Simulation summary

Cd4Hg2Se3Te3 in P3m1, Au substituting for Hg (next to 1 Se and 3 Te), 1 in 6; PET-OMat-S (machine-learned potential); substitutional energy: 0.39 eV
tetragonal strontium gold germanide SrAu2Ge2(110) in P4/nmm, 4.4 Å film; GGA-PBEsol; calculated band gap: 0.00 eV
tetragonal lanthanum iron tin nitride LaFeSnN in P4/nmm; HSE; largest atomic spin magnetic moment: 2.821 μ_B
TiV2 in P63/mmc, (10-10) surface, 4.3 Å film; GGA-PBEsol; work function Φ: 4.04 eV
TiCo6Al5 in Cmmm, neutral Al-on-Co antisite (next to 7 Al and 1 Ti), 36-atom cell; HSE; spin polarization P close to the Fermi level: 11.62 %; net spin magnetic moment per cell: 10.42 μ_B; largest atomic spin magnetic moment: 1.140 μ_B
tetragonal YGeS(100) in I4/mmm, 3.7 Å film; r²SCAN; work function Φ: 4.51 eV
monoclinic CoAg3Cu2 intermetallic in C2/m, (100) face, 12.3 Å film; r²SCAN; work function Φ: 4.26 eV
hexagonal Ca3AuIn3SiGe in P-6; optB88-vdW (remark: doubtful: it includes the strain energy of another functional's geometry); ΔEf: -0.60 eV/atom
tetragonal NbMo5Pt2 intermetallic in P-4m2, Pd-for-Pt substitution (PdPt), 1 in 8; HSE; electronic density of states near the Fermi level (within about 0.4 eV): 0.723 states/eV per atom
tetragonal Y5ScAl4 intermetallic in P4/mmm; HSE; electronic density of states near the Fermi level (within about 0.2 eV): 0.507 states/eV per atom
tetragonal NbRhAu intermetallic in I4mm, (110) face, 4.7 Å film; DFT-LDA; electronic density of states near the Fermi level (within about 0.2 eV): 0.839 states/eV per atom
orthorhombic TaSi2C3(010) in Cmc21, 8.5 Å film; TASK; electronic density of states near the Fermi level (within about 0.2 eV): 0.346 states/eV per atom